At the HISS level, the Be-vacancy pair (Be(Ga)–Vac(Ga)) in hexagonal gallium nitride (total magnetic moment 2 μB for q = 0 and 3 μB for q = -1) (remark: the same atoms are lower as another defect; may be a broken-symmetry spin state; the spin is unsure; the carrier changes its orbital on the way; from an extrapolated curve; such barriers missed their lab check, and real ones can be far lower) shows a ΔEb for hole capture, q = -1 (classical, from potential energy curves along the configuration coordinate) of 0.27 eV.